Within PBEsol, a W_Al center in A15 Mo3Al [Pm-3n] (substituted fraction x = 1/8) is found to have a density of states within about 0.4 eV of the Fermi level of 0.518 states/eV per atom. Within HSE06, a neutral Rh vacancy (site 3 of 3) in Sr3Rh8B6 [Fmmm] (34-atom cell) is found to have a density of states within about 0.4 eV of the Fermi level of 0.214 states/eV per atom. hexagonal VMoN2 [P-6m2] was studied in HSE06, where its density of states within about 0.4 eV of the Fermi level equals 0.374 states/eV per atom. orthorhombic Pd6AgAl2 [Fmmm] was studied in HSE06, where its density of states within about 0.4 eV of the Fermi level equals 0.263 states/eV per atom. Within HSE06, a Rh_Cu (q = 0) center (site 3 of 3) in orthorhombic RhCu5 [Cmmm] (36 atoms per supercell) is found to have a density of states within about 0.4 eV of the Fermi level of 0.335 states/eV per atom. Within MS-PBEl, tetragonal Ba2Nb5O9 [P4/mmm] is found to have a density of states within about 0.4 eV of the Fermi level of 0.175 states/eV per atom. Pb substituting for Ga in Zr5Co2Ga [I4/mcm] (1 in 4) was studied in HSE06, where its density of states within about 0.4 eV of the Fermi level equals 0.741 states/eV per atom. A Li_Pd center in rhombohedral CaPdAgZn [R3m] (substituted fraction x = 1/8) was studied in r²SCAN+SOC, where its density of states within about 0.4 eV of the Fermi level equals 0.393 states/eV per atom. Within HSE12s, a Sn_Mg center (next to 2 Ag, 1 Au, 5 La and 4 Mg) in orthorhombic Mg4La2AuAg [Amm2] (substituted fraction x = 1/16) is found to have a density of states within about 0.4 eV of the Fermi level of 0.541 states/eV per atom. A neutral Ge interstitial in Y2Pt4Ge3Si [P-4m2] (30-atom cell) was studied in r²SCAN+D3(BJ)-ATM, where its density of states within about 0.4 eV of the Fermi level equals 0.335 states/eV per atom. Within rev-vdW-DF2, a N_i (q = 0) center in hexagonal Ti6VSb2 [P-62m] (27 atoms per supercell) is found to have a density of states within about 0.4 eV of the Fermi level of 1.022 states/eV per atom. Within vdW-DF2, a Re_Ir center in rutile iridium oxide (substituted fraction x = 1/8) is found to have a density of states within about 0.4 eV of the Fermi level of 0.472 states/eV per atom, a spin polarisation near the Fermi level of -1.46 % and a largest spin moment on one atom of 0.163 μB. An Ag_Ru center (site 11 of 11) in trigonal Ru11Rh3 [P3m1] (doped with 3.03% silver) was studied in PBEsol, where its density of states within about 0.4 eV of the Fermi level equals 0.915 states/eV per atom. Within vdW-DF3-opt2, a Va_Cu (q = 0) center (next to 10 Au and 2 Cu) in orthorhombic Au13Cu3 [Amm2] (32 atoms per supercell) is found to have a density of states within about 0.4 eV of the Fermi level of 0.287 states/eV per atom. Within HSEsol, tetragonal Pd2Au [I4/mmm] is found to have a density of states within about 0.4 eV of the Fermi level of 0.695 states/eV per atom. Within TASK, trigonal Ti2Ta2AlC3 [P3m1] is found to have a density of states within about 0.4 eV of the Fermi level of 0.256 states/eV per atom. Within r²SCAN+rVV10, a B_i (q = 0) center in trigonal NaBa2Ta3O9 [P-3m1] (30 atoms per supercell) is found to have a density of states within about 0.4 eV of the Fermi level of 0.183 states/eV per atom. Within r²SCAN+SOC, a Va_Se (q = 0) center (3-fold site) in tetragonal In5Se8 [I-4m2] (26 atoms per supercell) (remark: doubtful: the average over energy may be far from the value at the Fermi level itself, and can even change the other way) is found to have a density of states within about 0.4 eV of the Fermi level of 0.111 states/eV per atom. Within r2SCAN, cubic Mg4Hf3ZrRh4Ga4 [P-43m] is found to have a density of states within about 0.4 eV of the Fermi level of 0.420 states/eV per atom and an energy of mixing from MgHfRhGa and MgZrRhGa in the F-43m structure of -0.520 meV/atom. hexagonal pentatitanium trisilicide (Ti5Si3) [P63/mcm] was studied in r2SCAN, where its density of states within about 0.4 eV of the Fermi level equals 0.637 states/eV per atom. Within PBEsol, Ga substituting for Ge (site 2 of 4) in Sn3Ge4 [R-3m] (1 in 24) (remark: doubtful: it relaxed to a cell whose proportions differ from the given one's by over 8%) is found to have a density of states within about 0.4 eV of the Fermi level of 0.130 states/eV per atom. An As_Si center (site 1 of 4) in tetragonal MnFe3Si8 [P4/mmm] (doped with 6.25% arsenic) was studied in MVS, where its density of states within about 0.4 eV of the Fermi level equals 0.410 states/eV per atom, its spin polarisation near the Fermi level equals 30.56 %, its net spin moment of the cell equals 1.41 μB and its largest spin moment on one atom equals 0.426 μB. Y2HfN3 [I4/mmm] was studied in PBEsol, where its density of states within about 0.4 eV of the Fermi level equals 0.178 states/eV per atom. Within HISS, a Rh_Ir center (site 2 of 2) in cubic Ti6Ir7Al16 [Fm-3m] (substituted fraction x = 1/7) is found to have a density of states within about 0.4 eV of the Fermi level of 0.379 states/eV per atom. Within rev-vdW-DF2, monoclinic pentamolybdenum trisilicide (Mo5Si3) [C2/c] is found to have a density of states within about 0.4 eV of the Fermi level of 0.638 states/eV per atom. Within r²SCAN+SOC, monoclinic VAs4 [C2/c] is found to have a density of states within about 0.4 eV of the Fermi level of 0.474 states/eV per atom. cubic V7Rh [Im-3m] was studied in r²SCAN+rVV10, where its density of states within about 0.4 eV of the Fermi level equals 1.188 states/eV per atom. Sb substituting for Si in BaIr4Si4 [I4/m] (1 in 12) was studied in MS-PBEl, where its density of states within about 0.4 eV of the Fermi level equals 0.287 states/eV per atom. Within rVV10, a Li_i (q = 0) center in triclinic Hf2Pt3Se5Te5 [P1] (30 atoms per supercell) is found to have a density of states within about 0.4 eV of the Fermi level of 0.374 states/eV per atom. Within PBEsol, a Va_B (q = 0) center in tetragonal CaRuB [P4/nmm] (24 atoms per supercell) is found to have a density of states within about 0.4 eV of the Fermi level of 0.734 states/eV per atom. Within AM05, Fe7PtNi6 [P4/mmm] is found to have a density of states within about 0.4 eV of the Fermi level of 0.821 states/eV per atom, a spin polarisation near the Fermi level of -40.51 % and a largest spin moment on one atom of 2.608 μB. Nb2Si3C5 [P3m1] was studied in PBEsol, where its density of states within about 0.4 eV of the Fermi level equals 0.344 states/eV per atom.